PBEsol gives AgCu₃O₂ (R3̄m) a hole effective mass mh* harmonically averaged over directions of 0.482 mₑ, an arithmetic mean of the Voigt and Reuss shear moduli of 10.62 GPa, an E_Hill of 30.64 GPa, an elastic stiffness constant C11 of 108.4 GPa and an elastic stiffness constant C12 of 69.39 GPa. PBEsol gives SbTe4 (P4/mcc) (+1.6% biaxial strain in the (001) plane) a volume per atom of 31.3 Å³/atom. PBE gives Mg₂CdZn₅Se₈ (R3m) a density of 4.619 g/cc, a mean nearest-neighbour distance of 2.511 Å, a lattice parameter a of 4.137 Å, a c lattice constant of 81.49 Å and a Se-site bond length averaged over the 4 nearest neighbours of 2.539 Å. MEAM (force field) predicts that Pd₂Co₃ (R3̄m) ((001) biaxial strain, ε = +0.8%) has a strain energy of 1.632 meV/atom and an avg. in-plane stress (+ = tension) of 2.474 GPa. LDA gives SnGe3 (R3m) a formation enthalpy of 0.05 eV/atom. PBEsol gives Ca2ZrRuO6 (P4/mmm) a formation enthalpy of -2.49 eV/atom. PBEsol predicts that AuAgSn₂ (Imm2) (constrained to the AuCuSn₂ lattice) has a DOS at the Fermi level of 0.282 states/eV per atom. PBE+U predicts that LiHgVF₆ (P3̄1c) has a net spin moment of 0.22 Bohr magnetons per atom. PBE+D3(BJ) predicts that AlB₃N₄ (P6̄m2) (6 GPa) has a computed VBM–CBM gap of 3.34 eV. HSE06 predicts that Mg₄Hg₂SeSTe₄ (C2) has a computed VBM–CBM gap of 1.73 eV. PBE gives brownmillerite Sr₂Fe₂O₅ (Ima2) (ferromagnetic order) a net spin moment of 0.97 Bohr magnetons per atom. PBE gives Sr3Ru2O7 (I4/mmm) (-2% uniaxial strain along [100]) (remark: doubtful) a strain energy of 5.020 meV/atom. PBE predicts that NbWSe₂Te₂ (P3m1) has a computed VBM–CBM gap of 0.00 eV. PBEsol gives half-Heusler NbCoSb (F-43m) (+1.6% biaxial strain in the (001) plane) a lowest Γ-point phonon frequency excluding acoustic modes (imaginary reported as negative) of 180.9 1/cm. PBE+D4 predicts that a 2D form of In₂S₃ has a conduction band minimum below the vacuum level of 4.34 eV. vdW-DF-cx predicts that KLaIrO₄ (I4mm) has an electronic density of states near the Fermi level (within about 0.2 eV) of 0.531 states/eV per atom. r2SCAN gives Mn₂Fe₃Ni₇ (Fmmm) ((001) biaxial strain, ε = +1%) a net spin moment of 1.71 Bohr magnetons per atom. PBE predicts that HfWSiGe (Pmmm) has a density of 11.59 g/cc, a mean nearest-neighbour distance of 2.662 Å, a lattice parameter a of 3.430 Å, a cell length b of 4.073 Å, a c lattice constant of 4.749 Å and a W-site bond length averaged over the 12 nearest neighbours of 2.907 Å. PBEsol predicts that ScLuO₃ (R3̄c) has an elastic stiffness constant C44 of 55.96 GPa. HSE06@PBE predicts that ordered Ge₀.₁₂₅Si₀.₈₇₅C (P3m1) (uniaxial strain ε = -1.5% along [0001]) has a computed minimum direct band gap of 4.373 eV. PET-MAD-S 1.6 (machine-learned potential) gives NaLiGa₂Te₄ (P4̄2c) a formation enthalpy of -0.72 eV/atom. PBE predicts that YFe₃ (R3̄m) ((0001) biaxial strain, ε = -1.6%) has a strain component in the direction normal to (0001) of 1.060 %. PBEsol+D3 predicts that rhombohedral Sb (R3̄m) (remark: doubtful: the k-mesh, or the interpolation on it, may be too coarse) has an electronic density of states near the Fermi level (within about 0.2 eV) of 0.086 states/eV per atom. rSCAN gives InGaAl2N4 (P3m1) a computed minimum direct band gap of 1.716 eV.